α-quartz silica(0001) slab in P3_221, no. 154, film thickness 7.3 Å | PBE | surface energy: 2.17 J/m² [experiment: SiO2 (quartz, P3121): mean surface energy = 0.78 J/m² (powder)]
ordered NiGe0.5Si0.5(001) slab in P2_1/m, no. 11, film thickness 11.3 Å | MACE-MPA-0 (machine-learned potential) | surface energy: 1.30 J/m²
PdNiSi in P-62m, (10-10) surface, 16.0 Å film | PBEsol (remark: doubtful: it includes the strain energy of another functional's geometry) | surface energy: 2.17 J/m²
TiGeSi(010) slab in Imm2, no. 44, film thickness 5.2 Å | r2SCAN (remark: doubtful: it includes the strain energy of another functional's geometry) | surface energy: 1.68 J/m²
BiLiPd2(110) slab in Fm-3m, no. 225, film thickness 6.8 Å | PBE (remark: doubtful: it includes the strain energy of another functional's geometry) | surface energy: 0.71 J/m²
PdRuGe2(100) slab in P2_1, no. 4, film thickness 9.7 Å | SevenNet-0 (machine-learned potential) | surface energy: 0.69 J/m²
HgCd2SeTe2(11-20) slab in P3m1, no. 156, film thickness 6.8 Å | PET-MAD-S 1.6 (machine-learned potential) | surface energy: 0.28 J/m²
orthorhombic CoTe2 in Pnnm, (010) surface, 15.7 Å film | MACE-MPA-0 (machine-learned potential) | surface energy: 0.34 J/m²
hexagonal niobium disilicide(0001) slab, film thickness 6.6 Å | PET-MAD-S 1.6 (machine-learned potential) | surface energy: 2.27 J/m²
AgCo3(100) slab in Pmmn, no. 59, film thickness 4.1 Å | PET-OMat-S (machine-learned potential) | surface energy: 1.45 J/m²
NiPtFe2(110) slab in Pmmm, no. 47, film thickness 4.2 Å | PBEsol | surface energy: 2.21 J/m²
ZrO2 in P42/nmc, (100) surface, 7.1 Å film | PET-OMat-S (machine-learned potential) | surface energy: 0.91 J/m² [experiment: ZrO2 (tetragonal, P42/nmc): mean surface energy = 0.9 J/m² (powder, nanostructure, surface enthalpy, nanocrystalline, area from XRD crystallite size, oxide melt solution calorimetry)]
FeTeS(100) slab in Pmn2_1, no. 31, film thickness 9.0 Å | AM05 (remark: doubtful) | surface energy: 1.07 J/m²
NiPdGe2(100) slab in Pmn2_1, no. 31, film thickness 3.6 Å | MACE-MPA-0 (machine-learned potential) | surface energy: 0.95 J/m²
WC-type niobium nitride(11-20) slab, film thickness 10.3 Å | PET-MAD-S 1.6 (machine-learned potential) | surface energy: 3.30 J/m²
tetragonal WSi2 in I4/mmm, (001) surface, 3.9 Å film | PBE (remark: doubtful: it includes the strain energy of another functional's geometry) | surface energy: 2.39 J/m²
Ag2Pt3(001) slab in C2/m, no. 12, film thickness 4.5 Å | EAM (force field) | surface energy: 1.53 J/m²
AgAu5(100) slab in C2/m, no. 12, film thickness 21.5 Å | LDA (remark: doubtful: it includes the strain energy of another functional's geometry) | surface energy: 1.18 J/m²
InBPSb(11-20) slab in P3m1, no. 156, film thickness 5.8 Å | PET-OMat-S+D3(BJ) (machine-learned potential) | surface energy: 0.76 J/m²
K5RbCl6(010) slab in C2/m, no. 12, film thickness 6.7 Å | PBE (remark: doubtful: it includes the strain energy of another functional's geometry) | surface energy: 0.27 J/m²
AuGa2 in Fm-3m, (111) surface, 3.5 Å film | PBEsol | surface energy: 0.68 J/m²
SrAgSF in P4/nmm, (100) surface, 8.1 Å film | PBEsol+D3(BJ) (remark: doubtful: it includes the strain energy of another functional's geometry) | surface energy: 1.06 J/m²
Na2PtH6 in Fm-3m, (110) surface, 7.7 Å film | PBEsol | surface energy: 0.29 J/m²
rock-salt YBi in Fm-3m, (001) surface, 15.8 Å film | RPBE (remark: doubtful: it includes the strain energy of another functional's geometry) | surface energy: 0.37 J/m²